Computed values

crystal & space group & system & theory & remark & result \\
\hline
BaRh3Zn2 & P6/mmm & -3.6% biaxial strain in the (0001) plane, other dimensions held & LDA & - & energy relative to the unstrained cell 48.02 meV/atom; mean in-plane stress, positive in tension -13.51 GPa \\
monoclinic WO3 & P21/c & (010) plane strained biaxially by +1.5%, remaining dimensions unchanged & SevenNet-l3i5 (machine-learned potential) & - & energy relative to the unstrained cell 5.043 meV/atom; mean in-plane stress, positive in tension 4.146 GPa \\
NiAs-type BaO & - & (10-10) in-plane biaxial strain of -3% & rigid-ion Morse (force field) & - & energy relative to the unstrained cell 12.16 meV/atom; mean in-plane stress, positive in tension -3.190 GPa \\
orthorhombic beryllium cadmium zinc selenide (BeCdZnSe3) & Imm2 & uniaxial [010] strain of -3.6%, laterally clamped & LDA & - & energy relative to the unstrained cell 10.66 meV/atom; uniaxial stress, positive in tension -4.346 GPa \\
Y2ScAlN4 & C2/m & +1% uniaxial strain along [010] & PBEsol & - & energy relative to the unstrained cell 1.042 meV/atom; uniaxial stress, positive in tension 2.786 GPa \\
rhombohedral bismuth nickel oxide (BiNiO3) & R3c & uniaxial strain ∥ [0001]: +1% & PET-OMAD-S (machine-learned potential) & - & energy relative to the unstrained cell 0.415 meV/atom; uniaxial stress, positive in tension 1.267 GPa \\
trigonal Pt2Al3 intermetallic & P-3m1 & uniaxial strain ∥ [11-20]: +1% & EAM (force field) & doubtful: it relaxed to a cell whose proportions differ from the given one's by over 8% & energy relative to the unstrained cell -0.606 meV/atom; uniaxial stress, positive in tension -0.905 GPa \\
tetragonal ScTiPd6 intermetallic & P4/mmm & (001) in-plane biaxial strain of +2% & r²SCAN & - & energy relative to the unstrained cell 6.416 meV/atom; mean in-plane stress, positive in tension 3.773 GPa \\
Ga4In3P5As2 & R3m & +3% biaxial strain in the (0001) plane, other dimensions held & r²SCAN & - & energy relative to the unstrained cell 21.79 meV/atom; mean in-plane stress, positive in tension 4.667 GPa \\
cubic AgBC4N4 & P-43m & (001) in-plane biaxial strain of -1.6% & PET-OMat-S (machine-learned potential) & - & energy relative to the unstrained cell 0.531 meV/atom; mean in-plane stress, positive in tension -0.254 GPa \\
Sc2TiO5 & Cmcm & +0.8% biaxial strain in the (001) plane & MACE-MPA-0 (machine-learned potential) & - & energy relative to the unstrained cell 1.634 meV/atom; mean in-plane stress, positive in tension 2.516 GPa \\
tetragonal lithium manganese chloride (Li2MnCl4) & I-42m & (001) in-plane biaxial strain of +2.4% & MACE-MPA-0 (machine-learned potential) & - & energy relative to the unstrained cell 1.077 meV/atom; mean in-plane stress, positive in tension 0.267 GPa \\